Q: What does DFT-r2SCAN give for Zr₂CrNiIr₂Al₂ (P4̄m2)?
A: The states at the Fermi level is 0.20 per eV per atom.

Task: estimate the DFT-r2SCAN result for Sc₅MnCo₆ (Immm).
Answer: states at the Fermi level 0.41 per eV per atom

Q: What does r2SCAN+rVV10 give for Th2GeSe (R-3m)?
A: The reflectance (450 nm) is 34 %, the reflectance (550 nm) is 32 %, the reflectance (633 nm) is 32 % and the reflectance (650 nm) is 31 %.

Q: What does DFT-HSE06 give for BaMg₂MnH₈ (P4₂/mmc)?
A: The computed band gap is 2.23 eV.